Computed values

The reaction C2H3O2* + H* → AcOH at a full inhibitor layer of acetic acid (bound by AcOH + NH2* → C2H3O2* + NH3; 4.3 per nm²) on amorphous Si3N4 with 4.3 NH2 and 4.3 NH per nm² (1.16 nm² cell) was studied in transition-state theory on ωB97M-V//r2SCAN+rVV10 (remark: r2SCAN+rVV10 missed its lab check on layers' densities and losses; its edge-sharing tetrahedra may be unusually reactive; one patch of a glass that a learned potential made; the slab has a lower form), where its E$_A$ (Arrhenius) for volatile product desorption at 250 °C equals 2.12 eV and its log10 of the first-order rate constant for desorption of the gaseous product in s⁻¹ at 250 °C equals -2.2.
Within transition-state theory on rev-vdW-DF2//r2SCAN+rVV10, the reaction [C4H10O3P]H* + Ru(EtCp)2 → [C4H10O3P]Ru(EtCp)* + EtCpH (Ru(EtCp)2 = bis(ethylcyclopentadienyl)ruthenium) at a full inhibitor layer of butylphosphonic acid (bound by BuPO3H2 + OH* → PC4H10O3* + H2O; 4.5 per nm²), less one molecule per cell, on hydroxylated m-ZrO$_2$(-111) with 4.5 × 10¹⁴ bridging OH/cm² (cell footprint 1.33 nm², gas pressure set to 10 Pa) (remark: not checked against measurements; the reference layer relaxed to a lower form; with estimated vibrations) is found to have an E$_A$ (Arrhenius) for volatile product desorption at 250 °C of 1.12 eV and a log10 of the first-order rate constant for desorption of the gaseous product in s⁻¹ at 250 °C of 5.6.
Within transition-state theory on optB88-vdW//r2SCAN+rVV10, the reaction triazole* → triazole at a full inhibitor layer of 1,2,4-triazole (bound by triazole + OH* → C2H2N3* + H2O; 2.7 per nm²) on amorphous Al$_2$O$_3$ with 7.2×10¹⁴ OH/cm² (lateral cell area: 1.11 nm²) (remark: r2SCAN+rVV10 missed its lab check on layers' densities and losses; one patch of a glass that a learned potential made; the slab has a lower form) is found to have an E$_A$ (Arrhenius) for volatile product desorption at 250 °C of 1.21 eV and a log10 of the first-order rate constant for desorption of the gaseous product in s⁻¹ at 250 °C of 6.2.
The reaction MoO2Cl* + H2 → MoHO2* + HCl on amorphous WO3 with 4.1 OH per nm² (a model of tungsten's native oxide), carrying the product of O-H* + MoO2Cl2 → O-MoO2Cl* + HCl (cell footprint 1.46 nm², gas pressure set to 10 Pa) was studied in transition-state theory on HSE06-D3(BJ)//r2SCAN+rVV10 (remark: not checked against measurements; one patch of a glass that a learned potential made; the precursor's own reaction is doubtful), where its E$_A$ (Arrhenius) for volatile product desorption at 250 °C equals 0.21 eV and its log10 of the first-order rate constant for desorption of the gaseous product in s⁻¹ at 250 °C equals 12.5.